Computed values

## CHNH2* → NH2* + CH* on the Mo/N-terminated β-Mo2N(001) surface
r2SCAN+rVV10//rev-vdW-DF2 results
remark: the same calculation in rev-vdW-DF2 missed its lab check
ETS − EIS, with the adsorbed reactant as initial state: 0.54 eV

## Sc_Al + O_N complex at the (10-10)-plane 180° domain wall in wurtzite AlN, IDB* zigzag wall, q = +1, defect sites (0.333, 0.667, 0) and (0.333, 0.667, 0.5) in the paraelectric reference cell, 93 Å² of wall per defect, wall kept planar as it moves
r2SCAN+rVV10 results
remark: not checked against measurements
domain-wall motion barrier without the defect, for the same wall area: 3.109 eV

## ruthenium (space group P63/mmc), As on Ru's site at the I1 stacking fault on (0001)
r²SCAN results
remark: not checked against measurements; the reference site may not be converged
ΔE_seg (site adjacent to the fault plane, nearest position, negative = segregation favored): -0.383 eV

## gas-phase dissociation P(OMe)3 → P(OMe)2 + OCH3
CCSD(T)//ωB97X-D3(BJ) results
remark: not checked against measurements
bond dissociation energy at 0 K: 4.03 eV